Computed values

* Ta2O5 in Pmmn: LAK (remark: doubtful: it includes the strain energy of another functional's geometry) formation energy -3.21 eV per atom; vs experimental value: Ta2O5 (phase not stated): formation enthalpy = -486 kcal/mol (298 K)
* Na3SI in Pm-3m, started as R32: r²SCAN+D3(BJ) formation energy -1.42 eV per atom